Calculated properties

r²SCAN run on TbFeAl2 (Cmcm) (remark: 4f moments left out) finished: maximum local magnetic moment = 2.37 μ_B, J_s = 0.34 T, absolute spin polarisation at the Fermi level = 36 %, energetic preference for ferromagnetism over the lowest-lying alternative ordering = 13 meV per magnetic atom
r2SCAN+U run on GeO30W9 (P-1) (remark: the magnetic order is undecided) finished: maximum local magnetic moment = 0.71 μ_B, J_s = 0.04 T, energetic preference for ferromagnetism over the lowest-lying alternative ordering = 0.0 meV per magnetic atom
r2SCAN+U run on Fe17V2O4(PO4)11 (P1) finished: maximum local magnetic moment = 3.50 μ_B, J_s = 0.01 T, energetic preference for ferromagnetism over the lowest-lying alternative ordering = -13 meV per magnetic atom
r²SCAN run on Ni-Pt compound NiPt3 (P-1) finished: maximum local magnetic moment = 1.21 μ_B, J_s = 0.00 T, absolute spin polarisation at the Fermi level = 0.00 %, energetic preference for ferromagnetism over the lowest-lying alternative ordering = -26 meV per magnetic atom
r²SCAN run on vanadium antimonide VSb2 (I4/mcm) finished: maximum local magnetic moment = 2.15 μ_B, J_s = 0.00 T, absolute spin polarisation at the Fermi level = 0.00 %, energetic preference for ferromagnetism over the lowest-lying alternative ordering = -73 meV per magnetic atom
r²SCAN run on Ni-Rh-Cu compound Ni2RhCu (P4/mmm) (remark: the magnetic order is undecided) finished: maximum local magnetic moment = 0.91 μ_B, J_s = 0.57 T, absolute spin polarisation at the Fermi level = 39 %, energetic preference for ferromagnetism over the lowest-lying alternative ordering = 3 meV per magnetic atom
r²SCAN run on lithium nickel oxide Li2Ni31O32 (R-3m) finished: maximum local magnetic moment = 1.59 μ_B, J_s = 0.04 T, energetic preference for ferromagnetism over the lowest-lying alternative ordering = -161 meV per magnetic atom
r²SCAN run on iron gallium boride Fe3GaB2 (P6/mmm) finished: maximum local magnetic moment = 2.08 μ_B, J_s = 0.00 T, absolute spin polarisation at the Fermi level = 0.00 %, energetic preference for ferromagnetism over the lowest-lying alternative ordering = -67 meV per magnetic atom